DFT results

1. CaBaC4N4S4 (C2): hybrid DFT (HSE06) calculated energy gap 4.70 eV
2. AuBa2As (Fm-3m): evGW0@r2SCAN calculated energy gap 0.96 eV
3. L10 titanium aluminide: HISS calculated energy gap 0.00 eV [experiment: TiAl (phase not stated): band gap = 0 eV (metallic, no gap)]
4. Au2SrBa4S7O (Cm), (100) biaxial strain, ε = +3%: RS-DDH calculated energy gap 1.44 eV
5. Pb2Au2LiNaTe4 (P2), uniaxially strained by -2% along [100]: hybrid DFT (HSE06) calculated energy gap 1.28 eV
6. Zn3CdMgS5 (R3m), uniaxially strained by -1% along [1-100]: r2SCANh calculated energy gap 2.88 eV
7. GaAl2NP2 (Imm2), at 1.5 GPa: DFT (LDA) calculated energy gap 0.45 eV
8. W2MoPd (P4/mmm): DFT-PBEsol calculated energy gap 0.00 eV
9. Pt2Ti3Si (P4/mmm): hybrid DFT (HSE06) calculated energy gap 0.00 eV
10. GaPbCsCl6 (P312): hybrid DFT (HSE06) calculated energy gap 4.58 eV
11. zinc telluride (ZnTe) (R-3m): HSE12 calculated energy gap 1.99 eV [experiment: ZnTe (phase not stated): band gap = 2.26 eV (300 K, direct; zincblende and wurtzite not distinguished)]
12. TaAsO5 (P4/n): rMS-RPBEl calculated energy gap 3.58 eV
13. Sn4PbGeSi2 (Cm), +3% biaxial strain in the (001) plane, other dimensions held: HSEsol calculated energy gap 0.00 eV
14. InZnRhO4 (Imma): HSEsol calculated energy gap 2.56 eV
15. AgCd2GaTe4 (I-42m), -0.5% biaxial strain in the (001) plane: mBJ calculated energy gap 1.43 eV
16. AlLiRb2F6 (P-3m1), (11-20) biaxial strain, ε = -2%: DFT-PBEsol calculated energy gap 7.21 eV